Computed values

## ordered Mg0.2Cd0.8Se (space group I-4, no. 82), (100)-oriented surface, 14.4 Å film
HSE06 results
theoretical band gap: 1.5 eV

## MnAgAl2 (space group P4/mmm, no. 123), neutral Mn on the Ag site (Mn_Ag), 32-atom cell
r2SCAN results
density of states within about 0.4 eV of the Fermi level: 0.387 states/eV per atom
spin polarisation near the Fermi level: -21.07 %
net spin moment of the cell: 27.23 μB
largest spin moment on one atom: 3.838 μB

## Sb2S3 (space group P-1), sheet, 2 layers
LDA results
ionization potential: 5.7 eV

## FrRbMnF6 (space group F-43m, no. 216), (110)-oriented surface, 9.4 Å film
PBEsol results
net moment: 0.3 μB per atom

## V3Cr3Ge2 (space group R32, no. 155), (10-10)-oriented surface, 3.8 Å film
HSE06 results
density of states within about 0.2 eV of the Fermi level: 0.522 states/eV per atom

## Ag5Cu2 (space group I4/mmm, no. 139), (110)-oriented surface, 10.0 Å film
EAM (force field) results
surface energy: 1.1 J/m²

## Sc2CrC2 (space group C2/m, no. 12), (001)-oriented surface, 22.0 Å film
HSE03 results
density of states within about 0.2 eV of the Fermi level: 0.481 states/eV per atom

## ordered LaP0.2Sb0.8 (space group I4/mmm, no. 139), neutral Sb interstitial (Sb_i), 30-atom cell
r2SCAN results
density of states within about 0.4 eV of the Fermi level: 0.276 states/eV per atom